Simulation summary

r2SCAN-L predicts that NiCr2TiO6 [R3] has a magnetic moment of 0.40 μB/atom.